With rev-vdW-DF2, we obtain for a neutral Al self-interstitial (Al(i)) in BaZnAl3 (space group I4mm, No. 107) (vs. pure elements, 45 atoms/cell) (remark: doubtful: it includes the strain energy of another functional's geometry) a formation enthalpy of 1.6 eV.
Calculations on a neutral Fe-on-Sr antisite in cubic perovskite SrFeO3 (space group Pm-3m) (35-atom cell, from the pure elements) with r2SCAN+rVV10 (remark: doubtful: it includes the strain energy of another functional's geometry) yield a formation enthalpy of 5.9 eV.
Calculations on a neutral O vacancy (V(O)) in Sr2GaTaO6 (strontium gallium tantalate) (space group Fm-3m, No. 225) (vs. pure elements, 40 atoms/cell) with vdW-DF2 (remark: doubtful: it includes the strain energy of another functional's geometry) yield a formation enthalpy of 5.2 eV.
Calculations on neutral antisite As on the Sb sublattice (As(Sb)) (site 2 of 4) in Ga7BAs4Sb4 (space group P1, No. 1) (vs. pure elements, 32 atoms/cell) with hybrid DFT (HSE06) (remark: doubtful: it includes the strain energy of another functional's geometry) yield a formation enthalpy of -0.4 eV.